With r²SCAN, we obtain for HgBeS2 (Pmn2_1, #31) (remark: signs depend on the cell's orientation) a piezoelectric coefficient d15 of 1.9 pC/N, a piezoelectric coefficient d24 of -11.4 pC/N, a piezoelectric coefficient d31 of 3.1 pC/N, a piezoelectric coefficient d32 of -0.1 pC/N and a piezoelectric coefficient d33 of -0.9 pC/N.
Calculations on Fe(CO3)(O2) (P1) with r²SCAN+U+rVV10 and HSE06 (remark: signs depend on the cell's orientation) yield a piezoelectric coefficient d31 of -0.2 pC/N, a piezoelectric coefficient d32 of 1.2 pC/N, a piezoelectric coefficient d33 of -4.9 pC/N, a piezoelectric coefficient d34 of -11.5 pC/N, a piezoelectric coefficient d35 of -8.5 pC/N and a piezoelectric coefficient d36 of 2.7 pC/N.
With r²SCAN+rVV10 and r²SCAN, we obtain for Bi3InSe6 (R3m, #160) (remark: signs depend on the cell's orientation) a piezoelectric coefficient d15 of -52.8 pC/N, a piezoelectric coefficient d22 of 38.3 pC/N, a piezoelectric coefficient d31 of -1.2 pC/N and a piezoelectric coefficient d33 of -2.8 pC/N.
With r²SCAN, we obtain for SrLa2ZrO6 (R3) (remark: signs depend on the cell's orientation) a piezoelectric coefficient d11 of -1.9 pC/N, a piezoelectric coefficient d14 of 0.2 pC/N, a piezoelectric coefficient d15 of -7.4 pC/N, a piezoelectric coefficient d22 of -1.2 pC/N, a piezoelectric coefficient d31 of 0.3 pC/N and a piezoelectric coefficient d33 of -10.6 pC/N.
With r²SCAN+U and HSE06, we obtain for VMoO5 (vanadyl molybdate) (Cm, #8) (remark: signs depend on the cell's orientation) a piezoelectric coefficient d11 of 2.1 pC/N, a piezoelectric coefficient d12 of 1.4 pC/N, a piezoelectric coefficient d13 of 5.5 pC/N, a piezoelectric coefficient d15 of -13.2 pC/N, a piezoelectric coefficient d24 of -1.2 pC/N and a piezoelectric coefficient d26 of 26.0 pC/N.
With r²SCAN+U and HSE06, we obtain for ScAlV2O6 (P1, #1) (remark: signs depend on the cell's orientation) a piezoelectric coefficient d11 of 2.2 pC/N, a piezoelectric coefficient d12 of -1.9 pC/N, a piezoelectric coefficient d13 of -0.6 pC/N, a piezoelectric coefficient d14 of 4.2 pC/N, a piezoelectric coefficient d15 of 5.0 pC/N and a piezoelectric coefficient d16 of -3.4 pC/N.
Calculations on SrGe3S4 (Pm) with r²SCAN (remark: signs depend on the cell's orientation) yield a piezoelectric coefficient d11 of 1.5 pC/N, a piezoelectric coefficient d12 of -3.9 pC/N, a piezoelectric coefficient d13 of -4.6 pC/N, a piezoelectric coefficient d15 of -4.9 pC/N, a piezoelectric coefficient d24 of 3.2 pC/N and a piezoelectric coefficient d26 of -6.0 pC/N.
Calculations on GeAsP (P2_1, #4) with r²SCAN+rVV10 and r²SCAN (remark: signs depend on the cell's orientation) yield a piezoelectric coefficient d34 of -1.1 pC/N and a piezoelectric coefficient d36 of 0.6 pC/N.
With r²SCAN, we obtain for SrGaSbO (P63mc) (remark: signs depend on the cell's orientation) a piezoelectric coefficient d15 of 16.0 pC/N, a piezoelectric coefficient d31 of 0.2 pC/N and a piezoelectric coefficient d33 of 3.3 pC/N.
With r²SCAN+rVV10 and r²SCAN, we obtain for Ga2TeS2 (I4_1md, #109) (remark: signs depend on the cell's orientation) a piezoelectric coefficient d15 of -1.0 pC/N, a piezoelectric coefficient d31 of -1.7 pC/N and a piezoelectric coefficient d33 of 2.6 pC/N.
Calculations on MgCd2O3 (Cc) with r²SCAN (remark: signs depend on the cell's orientation) yield a piezoelectric coefficient d31 of -5.5 pC/N, a piezoelectric coefficient d32 of -5.8 pC/N, a piezoelectric coefficient d33 of 11.9 pC/N and a piezoelectric coefficient d35 of 2.1 pC/N.
With r²SCAN, we obtain for Ba2In2O5 (Ima2) (remark: signs depend on the cell's orientation) a piezoelectric coefficient d15 of -7.9 pC/N, a piezoelectric coefficient d24 of -2.0 pC/N, a piezoelectric coefficient d31 of -6.6 pC/N, a piezoelectric coefficient d32 of 0.9 pC/N and a piezoelectric coefficient d33 of 5.1 pC/N.
With r²SCAN+U and HSE06, we obtain for CrSnMoO6 (P4_2nm, #102) (remark: signs depend on the cell's orientation) a piezoelectric coefficient d15 of 1.7 pC/N, a piezoelectric coefficient d31 of 0.4 pC/N and a piezoelectric coefficient d33 of -0.7 pC/N.
Calculations on TlClO3 (thallium chlorate) (R3m, #160) with r²SCAN (remark: signs depend on the cell's orientation) yield a piezoelectric coefficient d15 of -27.4 pC/N, a piezoelectric coefficient d22 of 0.3 pC/N, a piezoelectric coefficient d31 of 9.2 pC/N and a piezoelectric coefficient d33 of -38.5 pC/N.
Calculations on YAgS2 (P-421m) with r²SCAN (remark: signs depend on the cell's orientation) yield a piezoelectric coefficient d14 of 3.2 pC/N and a piezoelectric coefficient d36 of -6.2 pC/N.
With r²SCAN, we obtain for SrAlON (Pca2_1, #29) (remark: signs depend on the cell's orientation) a piezoelectric coefficient d15 of -5.2 pC/N, a piezoelectric coefficient d24 of -7.9 pC/N, a piezoelectric coefficient d31 of -3.5 pC/N, a piezoelectric coefficient d32 of -3.9 pC/N and a piezoelectric coefficient d33 of 4.9 pC/N.
With r²SCAN+rVV10 and r²SCAN, we obtain for NbOBr3 (niobium oxytribromide) (P-42_1m, #113) (remark: signs depend on the cell's orientation) a piezoelectric coefficient d14 of -0.1 pC/N and a piezoelectric coefficient d36 of 1.8 pC/N.
Calculations on ordered Ba0.5Sr0.5As (P-62m, #189) with r²SCAN+rVV10 and r²SCAN (remark: signs depend on the cell's orientation) yield a piezoelectric coefficient d11 of -0.7 pC/N.
Calculations on MgAl2Te2Se2 (P1) with r²SCAN+rVV10 and r²SCAN (remark: signs depend on the cell's orientation) yield a piezoelectric coefficient d11 of 0.5 pC/N, a piezoelectric coefficient d12 of -0.6 pC/N, a piezoelectric coefficient d13 of 0.5 pC/N, a piezoelectric coefficient d14 of -4.4 pC/N, a piezoelectric coefficient d15 of -0.6 pC/N and a piezoelectric coefficient d16 of 0.5 pC/N.
Calculations on Na3P3O6N3H3·H2O (C2, #5) with r²SCAN (remark: signs depend on the cell's orientation) yield a piezoelectric coefficient d34 of 4.5 pC/N and a piezoelectric coefficient d36 of 1.0 pC/N.
With r²SCAN, we obtain for AgInGeS4 (I-4) (remark: signs depend on the cell's orientation) a piezoelectric coefficient d14 of 9.4 pC/N, a piezoelectric coefficient d15 of -1.7 pC/N, a piezoelectric coefficient d31 of -3.3 pC/N and a piezoelectric coefficient d36 of 6.5 pC/N.
Calculations on C3H3MnNaO6 (P2_13, #198) with r²SCAN+U+rVV10 and HSE06 (remark: signs depend on the cell's orientation) yield a piezoelectric coefficient d14 of 10.8 pC/N.
Calculations on Cu2ZnSiTeS3 (Cm) with r²SCAN (remark: signs depend on the cell's orientation) yield a piezoelectric coefficient d31 of -0.3 pC/N, a piezoelectric coefficient d32 of -0.8 pC/N, a piezoelectric coefficient d33 of 1.5 pC/N and a piezoelectric coefficient d35 of -0.4 pC/N.
Calculations on Ba5(BO3)3Cl (C222_1, #20) with r²SCAN (remark: signs depend on the cell's orientation) yield a piezoelectric coefficient d14 of -1.4 pC/N, a piezoelectric coefficient d25 of -11.6 pC/N and a piezoelectric coefficient d36 of 7.3 pC/N.
Calculations on CdZn3Se4 (P-4m2) with r²SCAN+rVV10 and r²SCAN (remark: signs depend on the cell's orientation) yield a piezoelectric coefficient d15 of -4.1 pC/N and a piezoelectric coefficient d31 of -1.2 pC/N.
Calculations on čejkaite (sodium uranyl tricarbonate) (Cc, #9) with r²SCAN (remark: signs depend on the cell's orientation) yield a piezoelectric coefficient d31 of -2.4 pC/N, a piezoelectric coefficient d32 of 1.6 pC/N, a piezoelectric coefficient d33 of -0.5 pC/N and a piezoelectric coefficient d35 of -1.6 pC/N.
With r²SCAN, we obtain for Na4MgSi2Se6 (C2, #5) (remark: signs depend on the cell's orientation) a piezoelectric coefficient d14 of -0.5 pC/N, a piezoelectric coefficient d16 of 3.1 pC/N, a piezoelectric coefficient d21 of -0.2 pC/N, a piezoelectric coefficient d22 of 0.7 pC/N, a piezoelectric coefficient d23 of -0.8 pC/N and a piezoelectric coefficient d25 of -0.8 pC/N.
With r²SCAN+U and HSE06, we obtain for Zn2MnSbO6 (P1) (remark: signs depend on the cell's orientation) a piezoelectric coefficient d31 of 2.7 pC/N, a piezoelectric coefficient d32 of 1.4 pC/N, a piezoelectric coefficient d33 of -3.5 pC/N, a piezoelectric coefficient d34 of -4.3 pC/N, a piezoelectric coefficient d35 of -0.1 pC/N and a piezoelectric coefficient d36 of -1.1 pC/N.
Calculations on KYSiS4 (P2_1, #4) with r²SCAN (remark: signs depend on the cell's orientation) yield a piezoelectric coefficient d14 of -3.5 pC/N, a piezoelectric coefficient d16 of -3.9 pC/N, a piezoelectric coefficient d21 of 1.3 pC/N, a piezoelectric coefficient d22 of 4.1 pC/N, a piezoelectric coefficient d23 of -4.0 pC/N and a piezoelectric coefficient d25 of -0.7 pC/N.
Calculations on ordered Ga0.2Al0.8P (Imm2, #44) with r²SCAN (remark: signs depend on the cell's orientation) yield a piezoelectric coefficient d15 of -0.4 pC/N, a piezoelectric coefficient d24 of 0.3 pC/N, a piezoelectric coefficient d31 of -0.2 pC/N, a piezoelectric coefficient d32 of 0.2 pC/N and a piezoelectric coefficient d33 of 0.0 pC/N.
Calculations on CaZn3O4 (Cm) with r²SCAN (remark: signs depend on the cell's orientation) yield a piezoelectric coefficient d31 of -10.6 pC/N, a piezoelectric coefficient d32 of 4.4 pC/N, a piezoelectric coefficient d33 of 5.0 pC/N and a piezoelectric coefficient d35 of 2.0 pC/N.
With r²SCAN, we obtain for Ti3Ni4Bi2Sb2 (I-42m) (remark: signs depend on the cell's orientation) a piezoelectric coefficient d14 of -7.6 pC/N and a piezoelectric coefficient d36 of -7.4 pC/N.